When the gas-phase oxidative addition Pt(CH3)2(cod) + Si2H6 → Pt(SiH3)2(CH3)2(cod) (cod: 1,5-cyclooctadiene) is calculated with ωB97M-V//ωB97X-D3(BJ) (remark: this method missed its lab check on transition metals' reaction enthalpies), the reaction enthalpy at 298 K is -50.0 kJ/mol, the Gibbs energy of reaction at 100 °C and 1 bar is 21.3 kJ/mol, the Gibbs energy of reaction at 200 °C and 1 bar is 40.3 kJ/mol, the Gibbs energy of reaction at 300 °C and 1 bar is 59.2 kJ/mol and the Gibbs energy of reaction at 400 °C and 1 bar is 77.9 kJ/mol.
We ran ωB97M-V//PBE0-D3(BJ) on the gas-phase reaction SiCl3(NiPr2) → SiHCl3 + iPrN=CMe2 (remark: not checked against measurements) and found that its reaction enthalpy at 298 K is 142.0 kJ/mol, its Gibbs energy of reaction at 298 K and 1 bar is 84 kJ/mol, its Gibbs energy of reaction at 500 K and 1 bar is 43 kJ/mol and its Gibbs energy of reaction at 700 K and 1 bar is 3 kJ/mol.
We ran ωB97M(2)//PBE0-D3(BJ) on the gas-phase reaction SiH3CH3 → SiHCH3 + H2 (remark: not checked against measurements) and found that its reaction enthalpy at 298 K is 238.6 kJ/mol.
We ran ωB97M(2)//PBE0-D3(BJ) on the gas-phase reaction GeH3(OEt) → GeH3(OH) + C2H4 (remark: not checked against measurements) and found that its reaction enthalpy at 298 K is 60.3 kJ/mol.
When the gas-phase reaction cyclo[CH2CH2CH2CH2CHCH] → chd + H2 (chd: 1,3-cyclohexadiene) is calculated with RPBE//PBE0-D3(BJ) (remark: not checked against measurements), the reaction enthalpy at 298 K is 90.7 kJ/mol.
When the gas-phase reaction SiCl4 + H2S → SiCl3(SH) + HCl is calculated with r2SCAN-D4//PBE0-D3(BJ) (remark: not checked against measurements), the reaction enthalpy at 298 K is 31.8 kJ/mol.
When the gas-phase reaction Sc(hfac)3 + H2O → Sc(OH)(hfac)2 + Hhfac (hfac: hexafluoroacetylacetonato) is calculated with ωB97M-V//PBE0-D3(BJ) (remark: not checked against measurements), the reaction enthalpy at 298 K is 98.7 kJ/mol, the Gibbs energy of reaction at 298 K and 1 bar is 80 kJ/mol, the Gibbs energy of reaction at 500 K and 1 bar is 64 kJ/mol and the Gibbs energy of reaction at 700 K and 1 bar is 49 kJ/mol.
When the gas-phase reaction SiH2I2 → SiHI2 + H is calculated with CCSD(T)//PBE0-D3(BJ) (remark: not checked against measurements), the reaction enthalpy at 298 K is 364.1 kJ/mol.
We ran PBE0-D3(BJ)//ωB97X-D3(BJ) on the gas-phase reaction SiCl(CH3)3 + Si(NH2)(OSiH3)3 → Si(CH3)3(NH2) + SiCl(OSiH3)3 (second reactant: a molecular model of an amino group on oxide; surface modeled: silicon oxynitride) (remark: not checked against measurements) and found that its reaction enthalpy at 298 K is 28.1 kJ/mol.
We ran CCSD(T)//ωB97X-D3(BJ) on the gas-phase insertion pathway from PtCl2(CO)2 + SiH2 to Pt(SiH2Cl)Cl(CO)2 (remark: the same calculation in ωB97M-V missed its lab check on transition metals' reaction enthalpies) and found that its reaction enthalpy at 298 K is -346.0 kJ/mol.
We ran ωB97M-V//ωB97X-D3(BJ) on the gas-phase reaction WOF4 + N2H4 → WO(NH2NH)F3 + HF (remark: this method missed its lab check on transition metals' reaction enthalpies) and found that its reaction enthalpy at 298 K is 15.8 kJ/mol, its Gibbs energy of reaction at 100 °C and 1 bar is 22.2 kJ/mol, its Gibbs energy of reaction at 200 °C and 1 bar is 23.6 kJ/mol, its Gibbs energy of reaction at 300 °C and 1 bar is 24.8 kJ/mol and its Gibbs energy of reaction at 400 °C and 1 bar is 25.8 kJ/mol.
We ran PBE0-D3(BJ)//ωB97X-D3(BJ) on the gas-phase ligand-exchange reaction IrCl3 + Si2H6 → IrHCl2 + SiH3SiH2Cl (remark: not checked against measurements; strong spin-orbit coupling is left out) and found that its reaction enthalpy at 298 K is -107.0 kJ/mol.
When the gas-phase reaction W((CH3)3CN)2(N(CH3)2)2 → WH((CH3)3CN)2(N(CH3)2) + CH3NCH2 is calculated with optB88-vdW//PBE0-D3(BJ) (remark: not checked against measurements), the reaction enthalpy at 298 K is 153.3 kJ/mol.
We ran ωB97M-V//PBE0-D3(BJ) on the gas-phase reaction HfI4 + H2S → HfI3(SH) + HI (remark: not checked against measurements) and found that its reaction enthalpy at 298 K is 48.4 kJ/mol, its Gibbs energy of reaction at 298 K and 1 bar is 41 kJ/mol, its Gibbs energy of reaction at 500 K and 1 bar is 35 kJ/mol and its Gibbs energy of reaction at 700 K and 1 bar is 29 kJ/mol.
We ran ωB97M-V//ωB97X-D3(BJ) on the gas-phase reaction MoOF4 + Si(NH2)(OSiH3)3 → MoO(NHSi(OSiH3)3)F3 + HF (second reactant: a molecular model of an amino group on oxide; surface modeled: silicon oxynitride) (remark: not checked against measurements; the new group bends back onto the metal, which a surface may not allow) and found that its reaction enthalpy at 298 K is 13.0 kJ/mol, its Gibbs energy of reaction at 100 °C and 1 bar is 32.9 kJ/mol, its Gibbs energy of reaction at 200 °C and 1 bar is 38.1 kJ/mol, its Gibbs energy of reaction at 300 °C and 1 bar is 43.1 kJ/mol and its Gibbs energy of reaction at 400 °C and 1 bar is 48.0 kJ/mol.
We ran ωB97M-V//ωB97X-D3(BJ) on the gas-phase reaction WF6 + SiH3NHSiH3 → W(N(SiH3)2)F5 + HF (second reactant: a molecular model of an imide bridge; surface modeled: silicon nitride) (remark: not checked against measurements) and found that its reaction enthalpy at 298 K is 43.4 kJ/mol, its Gibbs energy of reaction at 100 °C and 1 bar is 51.5 kJ/mol, its Gibbs energy of reaction at 200 °C and 1 bar is 53.7 kJ/mol, its Gibbs energy of reaction at 300 °C and 1 bar is 55.8 kJ/mol and its Gibbs energy of reaction at 400 °C and 1 bar is 57.7 kJ/mol.
When the gas-phase reaction Rh(MeCp)(chd) → Rh(cyclo[CH2CHCHCHCHCH])(MeCp) + H (chd: 1,3-cyclohexadiene) is calculated with rev-vdW-DF2//PBE0-D3(BJ) (remark: not checked against measurements), the reaction enthalpy at 298 K is 339.9 kJ/mol.
We ran ωB97M(2)//PBE0-D3(BJ) on the gas-phase reaction CH3CH2CHCH2 → CH2CHCH2 + CH3 and found that its reaction enthalpy at 298 K is 320.1 kJ/mol.
When the gas-phase reaction Al(CH3)ClF → AlClF + CH3 is calculated with optB88-vdW//PBE0-D3(BJ) (remark: not checked against measurements), the reaction enthalpy at 298 K is 329.9 kJ/mol.
We ran r2SCAN+rVV10//PBE0-D3(BJ) on the gas-phase reaction Pt(CH3)2(cod) → Pt(CH3)(cod) + CH3 (cod: 1,5-cyclooctadiene) (remark: not checked against measurements) and found that its reaction enthalpy at 298 K is 281.7 kJ/mol.
When the gas-phase reaction Al(iPr-amd)3 + H2O → Al(OH)(iPr-amd)2 + HiPr-amd (iPr-amd: N,N'-diisopropylacetamidinato) is calculated with PBE0-D3(BJ) (remark: not checked against measurements), the reaction enthalpy at 298 K is -3.5 kJ/mol and the reaction entropy at 298 K and 1 bar is 91 J/(mol K).
We ran CCSD(T)//ωB97X-D3(BJ) on the gas-phase reaction Ni(allyl)Cp + Si2H6 → NiHCp + CH2CHCH2SiH2SiH3 (remark: not checked against measurements; a large T1 diagnostic) and found that its reaction enthalpy at 298 K is 165.4 kJ/mol.
We ran PW6B95-D3(BJ)//ωB97X-D3(BJ) on the gas-phase protolysis HfF4 + HCOOH → Hf(HCOO)F3 + HF (remark: the same calculation in ωB97M-V missed its lab check on transition metals' reaction enthalpies) and found that its reaction enthalpy at 298 K is 11.5 kJ/mol.
When the gas-phase reaction N2H4 → NHNH + H2 is calculated with RPBE//PBE0-D3(BJ) (remark: not checked against measurements), the reaction enthalpy at 298 K is 87.5 kJ/mol.